zinc sulfide (001)/iridium interface | r²SCAN | interface energy per unit area 2.02 J/m2
silicon (111)/erbium interface | r²SCAN | interface energy per unit area -1.64 J/m2
Cd₂SeTe (110)/zirconium carbide interface | r²SCAN | interface energy per unit area 0.757 J/m2
indium arsenide (001)/Pt₂Ge interface | r²SCAN | interface energy per unit area 0.449 J/m2
IrGe on Ge(001) | r²SCAN | interface energy per unit area 0.914 J/m2
cadmium sulfide (101̄0)/copper interface | r²SCAN | interface energy per unit area 1.00 J/m2
indium arsenide (110)/niobium disilicide interface | r²SCAN | interface energy per unit area 1.56 J/m2
indium arsenide (110)/platinum interface | r²SCAN | interface energy per unit area -0.273 J/m2